Computed values

Compound	Space group	Case	Functional	Remark	Result
PtNiAgAl3	P3m1	-	PBEsol	-	lowest zone-centre optic mode frequency (negative when imaginary) 54.00 1/cm
SbSeCl	P63mc	2D sheet, 3 layers	HSE06+D3	-	average distance from each atom to its closest neighbor 2.790 Å; height difference Δz between the highest and lowest atoms 15.94 Å; mean interlayer d-spacing 6.369 Å
Ag6ZnGa5	C2/m	neutral V_Ga (next to 6 Ag, 5 Ga and 1 Zn), 36-atom cell	r2SCAN	-	average nearest-neighbor outward relaxation at the defect site -0.071 Å; maximum change in position of a host atom 0.195 Å
Ru3Pt5Al8	Pm-3m	-	r2SCAN	-	formation energy from the elements -0.98 eV/atom
Mg5La2Sc	I4/mmm	-	PBEsol	-	formation energy from the elements -0.04 eV/atom
Zn7SeTe6	R3m	neutral V_Te (site 1 of 6), 42-atom cell, from the pure elements	MS1	doubtful: it includes the strain energy of another functional's geometry	formation enthalpy 3.17 eV
FeAlO4	I41md	neutral V_Al, 36-atom cell	PBEsol	not the ground state; doubtful: the moment doesn't fit the electron count, so bands are partly filled on this k-mesh	computed occupied-unoccupied gap 0.000 eV
Ga3Al2PAs4 (010) surface	Cm	6.0 Å film	WC	-	electron affinity 4.83 eV